Calculated properties

AM05 gives La4PdAg3 (P4/mmm) (remark: doubtful: it includes the strain energy of another functional's geometry) an E_f of -0.31 eV atom⁻¹.